crystal; symmetry; system; functional; remark; electronic DOS in a window of about ±0.4 eV centered on the Fermi energy [states/eV per atom]
Zn4CuCa2Ge3; P-4m2, no. 115; -; MVS; -; 0.242
ZnTa3; Pm-3n, no. 223; -; DFT-HSE06; -; 0.915
ZnAuPt2Sr2Ba2; P3m1, no. 156; 4 + 4 superlattice; DFT-HSE06; doubtful: differences from other cells or methods may come from unequal k-meshes, smearings or other settings; 0.571
Au2PdCuPt2Ti2; P-4m2, no. 115; 1 + 1 superlattice; DFT (LDA); -; 0.626
Zn4CuCaBaGe3; P-4m2, no. 115; 2 + 2 superlattice; DFT-HSE06; -; 0.270
BiFe2Sr2AsN; Cm, no. 8; 1 + 1 superlattice; DFT-PBEsol; "not the ground state; doubtful"; 0.700
ZnAg2BaSi; Imm2, no. 44; -; DFT-PBEsol; -; 0.360
CoSiGe; P4/mbm, no. 127; 1 + 1 superlattice; DFT-HSE06; -; 0.250